Calculated properties

r2SCAN predicts that Pb6STe5 [No. 12] (+1% biaxial strain parallel to (010)) has a cell length a of 23.88 angstrom, a unit-cell edge length b of 4.526 angstrom, a c lattice constant of 7.968 angstrom, a density of 7.824 g/cm³, an average nearest-neighbor distance ⟨d_NN⟩ of 3.181 angstrom and a shortest bond length from S to its first coordination sphere of 3.075 angstrom.